DFT results

LDA predicts that PuCd3 [Pm-3m] (remark: not the ground state) has an incompressibility of 64 GPa.

MS0 predicts that tetragonal Nb3MoRu2 [P4/mmm, no. 123] ([001] axis strained uniaxially by -1.5%) (remark: doubtful: the k-mesh, or the interpolation on it, may be too coarse) has a D(E) averaged from about 0.2 eV below to about 0.2 eV above EF of 0.704 states/eV per atom.

r2SCAN+rVV10 gives monoclinic VMoB2 [Cc, no. 9] a calculated bandgap energy of 0.00 eV.

PBEsol predicts that monoclinic tristrontium tungstate [C2/m, no. 12] (ε_biax = +2% in the (010) plane) has an electron band mass of 0.93 m0.

PBEsol gives tetragonal LaFeSnN [P4/nmm, no. 129] (↑↓↑↓ spin stacking of (100) planes) a D(E) averaged from about 0.4 eV below to about 0.4 eV above EF of 0.666 states/eV per atom, a maximum atom-resolved spin moment of 2.017 μB and a ΔE relative to the FM-initialized calculation of 223.3 meV per Fe atom.

r2SCAN predicts that hexagonal Mn4SnSb3 [P-6m2, no. 187] (↑↑↓ spin order) (remark: doubtful) has an energy relative to the ferromagnetically initialized state of 126.2 meV per Mn atom.

HSE06 predicts that tetragonal Zr5MnRh4 [P4/mmm, no. 123] (in the Ti5MnRh4 lattice) has a calculated bandgap energy of 0.00 eV.

r2SCAN gives orthorhombic ordered Cd0.5Zn0.5Se [Pmc2_1, no. 26] a harmonic mean of the directional hole effective masses of 0.307 m0.

LDA predicts that tetragonal Cu3NS4 [I-42m, no. 121] (in the Cu3BS4 lattice) has a D(E) averaged from about 0.2 eV below to about 0.2 eV above EF of 0.340 states/eV per atom.

r2SCAN predicts that orthorhombic BaCu2O3 [Cmmm, no. 65] (ε_biax = +0.5% in the (001) plane) has a D(E) averaged from about 0.2 eV below to about 0.2 eV above EF of 0.297 states/eV per atom, an E_strain of 0.616 meV atom⁻¹ and a mean in-plane normal stress in the tension-positive convention of 1.577 GPa.

PET-OMat-S (machine-learned potential) gives orthorhombic ordered GaP0.2As0.8 [Imm2, no. 44] ((001) biaxial strain, ε∥ = +3%, ε⊥ = 0) an E_strain of 17.24 meV atom⁻¹ and a mean in-plane normal stress in the tension-positive convention of 3.717 GPa.

revTPSS gives cubic IrRuO3 [Pm-3m, no. 221] (remark: doubtful) a net spin moment of 0.34 μB per atom.